Calculated properties

PBE predicts that dhcp K has a cell parameter a of 4.657 Å, a unit cell dimension c of 15.35 Å, a crystallographic density Dx of 0.901 g/cm³, an average nearest-neighbor distance ⟨dNN⟩ of 4.657 Å and a separation of the closest pair of atoms of 4.657 Å. As measured, K (cubic, Im-3m) has a density of 0.86 g/cm³ (293 K).